Simulation summary

DFT-r2SCAN run on CrNi2O8W (P2, monoclinic) finished: D_calc = 6.69 g/cm3, energy relative to competing phases = 84 meV/atom, cohesive energy (E_coh) = 5.36 eV/atom
DFT-r2SCAN run on NbBO4 (I41/amd) finished: D_calc = 5.23 g/cm3, energy relative to competing phases = -46 meV/atom, cohesive energy (E_coh) = 6.76 eV/atom [observed: density = 5.27 g/cm³ (zircon type, X-ray density)]